CF adsorbate on the (101) surface of α-cristobalite SiO₂ bearing 2.4 Me3SiO– and 2.4 OH groups per nm², undissociated, 0.61 molecules/nm² | r2SCAN+rVV10 (remark: distant slab atoms move, so it may depend on the cell's size; one of several forms of this termination; at best metastable, as a reacted form is lower in r2SCAN+rVV10) | deformation energy of the surface 0.09 eV | deformation energy of the adsorbate 0.00 eV | interaction energy of the deformed adsorbate and surface -0.48 eV | nonlocal dispersion term of the adsorption energy -0.17 eV | zero-point energy change on adsorption 0.04 eV | highest harmonic wavenumber of the adsorbate 1305 cm-1